At the r2SCAN meta-GGA level, Cr2CsP2 (I4/mmm, tetragonal) shows an average volume per atom of 23.8 Å3/atom.

At the TPSS level, Na2PtO2 (Immm) (+1.2% biaxial strain in the (001) plane) shows an electron effective mass m* of 0.90 m_0.

According to HSE06 hybrid DFT, SiS2-type beryllium chloride (+2% biaxial strain in the (100) plane) has a computed bandgap of 7.92 eV.

At the PBE+D3(BJ) level, WTaS2Se2 (P-3m1) shows a formation energy per atom of -0.85 eV atom⁻¹.